First-principles data

Crystal & Space group & Functional & Remark & Formation energy [eV per atom] \\
\hline
AuTlCl$_4$ & C2/m, monoclinic & r2SCAN+rVV10 & - & -0.7 \\
Fe$_5$Ga & P4/mmm, tetragonal & DFT-r2SCAN & - & 0.0 \\
Cd$_3$PbSe$_4$ & Pm$\bar{3}$m, cubic & DFT-PBEsol & - & -0.5 \\
Cs2LuInI6 & P4/mmm & DFT (LDA) & doubtful: it includes the strain energy of another functional's geometry & -1.4 \\